| Formula | Space group | System | Method | Remark | Result |
|---|---|---|---|---|---|
| Pt5Se7Te3 | P1 | - | HSE06+D3(BJ) | - | density of states N(E) averaged over approximately EF ± 0.4 eV 0.211 states/eV per atom |
| Pd₁₃Cu₃ | Amm2, #38 | substitutional lithium on the palladium site (site 3 of 7), site fraction 1/26 | r²SCAN+rVV10 | - | density of states N(E) averaged over approximately EF ± 0.4 eV 1.250 states/eV per atom |
| Mn | P6₃/mmc, #194 | neutral manganese interstitial, 36-atom supercell | DFT (r2SCAN) | - | density of states N(E) averaged over approximately EF ± 0.4 eV 1.179 states/eV per atom |
| BaMnS₂O₈ | R3̄, #148 | neutral manganese interstitial, 36-atom supercell, referenced to the pure elements | DFT-PBEsol | doubtful: two programs disagree under PBEsol | formation energy E_f 3.73 eV |
| HfZrAg | I4mm, #107 | (110) surface, t_film = 4.5 Å | hybrid DFT (HSE06) | - | density of states N(E) averaged over approximately EF ± 0.2 eV 1.135 states/eV per atom |
| ordered In₀.₆Ga₀.₄P₀.₄Sb₀.₆ | C2, #5 | substitutional zinc on the gallium site, site fraction 1/6 | DFT (LDA) | doubtful: it includes the strain energy of another functional's geometry | energy of substitution 0.62 eV |
| thortveitite-type Ca₂As₂O₇ | - | (110) surface, t_film = 5.5 Å | PBEsol+D3(BJ) | doubtful: it includes the strain energy of another functional's geometry | surface energy σ 0.96 J m⁻² |
| Zr₅Si₃ | P3̄1m, #162 | substitutional germanium on the silicon site, site fraction 1/18 | r²SCAN+SOC | - | density of states N(E) averaged over approximately EF ± 0.4 eV 0.479 states/eV per atom |
| Cd₂HgZn₃S₆ | Pm, #6 | neutral mercury-on-cadmium antisite defect (site 2 of 2), 24-atom supercell | DD-RSH-CAM+SOC | - | computed largest spacing between adjacent energy levels near the Fermi level 2.315 eV; computed energy gap between occupied and unoccupied states 2.315 eV |
| CaAg₂Se₂ | P3̄m1, #164 | substitutional bismuth on the calcium site, site fraction 1/6 | DFT (r2SCAN) | - | lattice constant a 4.339 Å; length of lattice vector c 7.198 Å; doped-site bond distance d_avg, averaged over the 6 nearest neighbours 3.000 Å; relative variation of the volume per atom 1.238 % |
| Ti₇CuAl₆ | P2/m, #10 | substitutional molybdenum on the titanium site (site 2 of 4), site fraction 1/14 | r²SCAN+SOC | - | density of states N(E) averaged over approximately EF ± 0.4 eV 0.815 states/eV per atom |
| Hf2IrSi2 | P4/mbm | (100) surface, 6.2 Å film | DFT (r2SCAN) | - | work function φ 4.14 eV |
| Ti₃AsSe₃ | P6₃/m, #176 | (112̄0) surface, t_film = 9.8 Å | DFT (r2SCAN) | - | surface energy σ 0.98 J m⁻² |
| Ag₅F₃Br₂ | C2/m, #12 | (100) surface, t_film = 20.6 Å | HSEsol+SOC | doubtful: it includes the strain energy of another functional's geometry | surface energy σ 0.41 J m⁻² |
| Sc₅IrPt₄ | P4/mmm, #123 | (101) surface, t_film = 12.8 Å | r²SCAN+SOC | doubtful | density of states N(E) averaged over approximately EF ± 0.2 eV 0.493 states/eV per atom |
| Ca₄Al₆O₁₃ | I4̄3m, #217 | substitutional mercury on the aluminum site, site fraction 1/12 | LC-ωPBE | doubtful: the run may have ended in a false, metastable or unconverged electronic or spin state | computed largest spacing between adjacent energy levels near the Fermi level 5.584 eV; computed energy gap between occupied and unoccupied states 0.000 eV |
| SrMn2F6 | C2/m | (010) surface, 6.1 Å film | DFT (r2SCAN) | not the ground state | surface energy σ 0.48 J m⁻² |
| Sr3OsO6 | P-1 | - | OFR2 | - | density of states N(E) averaged over approximately EF ± 0.4 eV 0.342 states/eV per atom; spin polarisation near the Fermi level 82.34 %; largest on-site spin moment 1.308 μB |
| ordered MgHf₀.₅Zr₁.₅In | Fmmm, #69 | - | DFT-PBEsol | - | transverse sound velocity vt of the polycrystalline aggregate 2.437 km/s; Debye temperature from elastic constants 293.5 K |
| Sr₂CdO₃ | P3̄m1, #164 | (101̄0) surface, t_film = 12.3 Å | MS-B86bl | - | VBM depth below vacuum 3.69 eV |
| Zr₆FeAs₂ | P6̄2m, #189 | - | DFT (r2SCAN) | - | density of states N(E) averaged over approximately EF ± 0.4 eV 0.872 states/eV per atom; polycrystalline shear modulus in the Voigt-Reuss-Hill approximation 66.36 GPa; E_VRH 170.2 GPa; elastic constant C11 214.3 GPa; elastic constant C12 85.71 GPa; elastic constant C13 96.58 GPa |
| Rh₃CoGa₄ | P4/mmm, #123 | (110) surface, t_film = 8.4 Å | DFT (r2SCAN) | - | surface energy σ 1.46 J m⁻² |
| SnHgS2 | P-3m1 | (11-20) surface, 5.4 Å film | hybrid DFT (HSE06) | - | computed bandgap 1.51 eV |
| Au₃Ge₂ | P1̄, #2 | (010) surface, t_film = 15.8 Å | DFT (LDA) | doubtful: it includes the strain energy of another functional's geometry | surface energy σ 0.99 J m⁻² |
| WMoCrC₃ | P3m1, #156 | neutral tungsten-on-molybdenum antisite defect, 24-atom supercell, referenced to the pure elements | PET-OMat-S (machine-learned potential) | - | formation energy E_f 0.07 eV |
| TiSn₄S₅Se₅ | - | neutral selenium vacancy (site 4 of 5) in a sheet, 30-atom supercell | DFT (LDA) | - | VBM depth below vacuum 6.05 eV |
| Ba2AlSiP | P21/m | (010) surface, 13.0 Å film | hybrid DFT (HSE06) | - | VBM depth below vacuum 3.14 eV |
| Rb2Cd2OSe2 | P-1 | - | OFR2 | - | computed bandgap 1.46 eV |
| La2Pd6B | R-3m | (0001) surface, 15.4 Å film | HSEsol | - | work function φ 3.94 eV |
| Zr₂Ti₂VN₅ | R3̄m, #166 | substitutional hafnium on the zirconium site, site fraction 1/8 | r²SCAN+SOC | doubtful: the cells may differ in a second way, such as a distortion that only some of them made, so their differences needn't come from the stated change | energy of substitution -0.08 eV |
| ordered PbS₀.₂₅Se₀.₅Te₀.₂₅ | P4/mmm, #123 | (110) surface, t_film = 15.4 Å | optPBE-vdW | - | computed Eg (direct) 0.461 eV |
| HfTiCr4 | F-43m | - | HISS | - | density of states N(E) averaged over approximately EF ± 0.4 eV 0.403 states/eV per atom |